DFT results

crystal, symmetry, method, result
Co3Fe5, Im-3m, DFT-r2SCAN, site moments (Co) 1.89 μB
Ag5Cl8K, P-1, r²SCAN+rVV10, mean electron effective mass 2.50 m_e
Al3Au9Sr, C2/m, DFT-r2SCAN, theoretical band gap 0.00 eV
Br3Fr2Rb, P-3m1, r²SCAN + SOC, valence spin splitting 0.00 meV; valence spin splitting coefficient α 0.00 eV Å; conduction spin splitting 0.00 meV; conduction spin splitting coefficient α 0.00 eV Å
Ca2O6VZr, P2_1/c, r²SCAN+U, electron density of states mass 1.9 m_e; effective density of conduction states at 300 K 6.5e+19 per cm³; distance to the next conduction band of its spin 0.00 eV; distance to the conduction bottom of the other spin 0.68 eV; hole mass 6.8 m_e; hole density of states mass 6.5 m_e
Al2SSe3Zn, P1, DFT-r2SCAN, elastic constant (C24) 2.8 GPa; elastic constant (C25) -0.1 GPa; elastic constant (C26) 1.3 GPa; elastic constant (C34) 2.7 GPa; elastic constant (C35) -3.2 GPa; elastic constant (C36) 0.4 GPa
FeNi2O6Sb, R3, r²SCAN+U shifted to the HSE06 gap, onset of direct absorption at 1 per μm 3.37 eV; theoretical onset above band gap 0.02 eV; onset of direct absorption at 10 per μm 3.58 eV; direct absorption at 589 nm 0.00 per μm; efficiency of an ideal solar cell 0.5 μm thick by direct absorption 1.8 %
CuF8Ni2Sr, Cmmm, r²SCAN+U, energy above hull 98 meV/atom; density 4.43 g/cm³
Ir2PtSc3, P4/mmm, DFT-r2SCAN, formation energy -1.18 eV/atom
C7H5NO4, P-1, r²SCAN+rVV10, hole mass (at 22° from a) 1.9 m_e; hole mass (at 5° from [10−1]) 3.8 m_e; hole mass (at 9° from the normal to the ac plane) 20 m_e
Cl6HgIrRb, P312, r²SCAN+rVV10, formation energy -1.13 eV/atom
InO5Sr4, I4, DFT-r2SCAN, states at the Fermi level per eV per atom of its element (Sr 4d) 0.030; states at the Fermi level per eV per atom of its element (In 5s) 0.45; states at the Fermi level per eV per atom of its element (In 5p) 0.12; states at the Fermi level per eV per atom of its element (O 2p) 0.10
Br6Cs2CuSb, Fm-3m, r²SCAN+rVV10, mean Bader basin volume (Cs) 37.7 Å³; mean Bader basin volume (Cu) 12.6 Å³; mean Bader basin volume (Sb) 20.6 Å³; mean Bader basin volume (Br) 35.2 Å³
BaKO4Pu, I4mm, DFT-r2SCAN, electron density of states mass 13 m_e; effective density of conduction states at 300 K 1.2e+21 per cm³; distance to the next conduction band of its spin 0.18 eV; hole mass 4.2 m_e; hole density of states mass 5.3 m_e; effective density of valence states at 300 K 3e+20 per cm³
In5La4S13, Pbam, DFT-HSE06, theoretical band gap 0.00 eV
BCaFe2Si2, P4/mmm, DFT-r2SCAN, interband ε2 (0.5 eV) 33; interband ε2 (0.75 eV) 34; interband ε2 (1 eV) 25; interband ε2 (1.25 eV) 21; interband ε2 (1.5 eV) 18; interband ε2 (2 eV) 12
AmCePo6, Amm2, r²SCAN+rVV10, magnetisation 0.29 T; spin polarisation at Fermi level 62 %
PdPtZr2, Amm2, DFT-r2SCAN, mean Bader basin volume (Zr) 14.0 Å³; mean Bader basin volume (Pd) 22.9 Å³; mean Bader basin volume (Pt) 25.5 Å³
AmTe2Tl, R-3m, r²SCAN+rVV10, mean Bader charge (Tl) 0.48 e; mean Bader charge (Am) 1.45 e; mean Bader charge (Te) -0.97 e
YCu4Au, F-43m, DFT-r2SCAN, elastic constant (C11) 192 GPa; elastic constant (C12) 99.8 GPa; elastic constant (C44) 42.3 GPa
AuCl6Fr2Sb, Fm-3m, r²SCAN+rVV10, highest NQR line (Cl) 15.6 MHz
O6Pb3Rb2, C2/m, DFT-r2SCAN, energy above hull 56 meV/atom; cohesive energy 3.67 eV/atom; density 7.09 g/cm³; formation energy with spin-orbit coupling -1.141 eV/atom
Br6NaNpTl2, P2_1/c, r²SCAN+U, field gradient Vzz (Na) 0.165 ×10²¹ V/m²; field gradient's asymmetry (Na) 0.55; quadrupole coupling size (Na) 0.416 MHz; highest NQR line (Na) 0.218 MHz; field gradient Vzz (Tl) -4.44 ×10²¹ V/m²; field gradient's asymmetry (Tl) 0.65
Al4ScV2, I4/mmm, DFT-r2SCAN, mean Bader charge (Sc) 1.45 e; mean Bader charge (V) 0.27 e; mean Bader charge (Al) -0.50 e